compound  space group  system  method  cubic-to-harmonic force ratio in percent at classical thermal displacements  percentage contribution of four-phonon processes to the scattering of heat-carrying phonons  percentage contribution of tunneling to thermal conductivity
tetragonal CaN4Si2Zn  I-4  T/K = 300  r²SCAN  12  6  3